Compound  Symmetry  Method  Result
Mg5TeSe4  I-4m2  r2SCAN+rVV10  mean Bader atomic volume of magnesium 7.0 Å3; mean Bader atomic volume of tellurium 55.2 Å3; mean Bader atomic volume of selenium 46.0 Å3
SrBi3O4Cl3  I4mm  r2SCAN+rVV10  mean Bader atomic volume of strontium 16.3 Å3; mean Bader atomic volume of bismuth 19.5 Å3; mean Bader atomic volume of oxygen 12.9 Å3; mean Bader atomic volume of chlorine 26.8 Å3
Sr3Pt3Ge  C2/m  DFT-r2SCAN  mean Bader atomic volume of strontium 19.7 Å3; mean Bader atomic volume of platinum 32.5 Å3; mean Bader atomic volume of germanium 18.1 Å3
Ba2Mg3AlGe4  P-4m2  DFT-r2SCAN  mean Bader atomic volume of barium 27.7 Å3; mean Bader atomic volume of magnesium 7.1 Å3; mean Bader atomic volume of aluminum 15.2 Å3; mean Bader atomic volume of germanium 37.4 Å3
ScHfNi4  F-43m  DFT-r2SCAN  mean Bader atomic volume of scandium 10.3 Å3; mean Bader atomic volume of hafnium 14.3 Å3; mean Bader atomic volume of nickel 14.0 Å3
SrYNiSe3  C2/m  DFT-r2SCAN  mean Bader atomic volume of strontium 19.4 Å3; mean Bader atomic volume of yttrium 14.8 Å3; mean Bader atomic volume of nickel 14.5 Å3; mean Bader atomic volume of selenium 32.4 Å3
Y3Co2Ge4  C2/m  DFT-r2SCAN  mean Bader atomic volume of yttrium 15.6 Å3; mean Bader atomic volume of cobalt 15.0 Å3; mean Bader atomic volume of germanium 23.1 Å3
Ca5SbP2  I4/mcm  r2SCAN+rVV10  mean Bader atomic volume of calcium 15.6 Å3; mean Bader atomic volume of antimony 55.9 Å3; mean Bader atomic volume of phosphorus 35.8 Å3